Crystal & Symmetry & Functional & ΔH$_{mix}$ relative to Th$_{2}$NBiO (I$\bar{4}$m2) and Th$_{2}$NBiS (I$\bar{4}$m2) [meV atom⁻¹] \\
\hline
Th$_{4}$N$_{2}$Bi$_{2}$SO & C222 & LAK & -21.54 \\